vacuum-separated HfO2 (001) slab containing 6 cation planes and constructed from the antipolar orthorhombic structure (space group Pbca), HF adsorbed on both surfaces at 2 per 52 Å² each, indexed to lattice parameters 10.0, 5.2 and 5.0 Å
functional: r2SCAN+rVV10
remark: not checked against measurements
surface stress along the cell's 5.21 Å edge (positive if tensile): -0.10 N/m
surface stress perpendicular to the cell's 5.21 Å edge (positive if tensile): 0.75 N/m
magnitude of the shear surface stress along the cell's 5.21 Å edge: 0.01 N/m

a free-standing (-101) film of 8 cation layers cut from monoclinic (P21/c) Hf0.5Zr0.5O2, Hf and Zr in alternate planes, with 2 H2O taken up on each face per 35 Å² cell
functional: r2SCAN+rVV10
remark: not checked against measurements
surface stress along the cell's 5.21 Å edge (positive if tensile): 0.49 N/m
surface stress perpendicular to the cell's 5.21 Å edge (positive if tensile): 1.30 N/m
magnitude of the shear surface stress along the cell's 5.21 Å edge: 0.01 N/m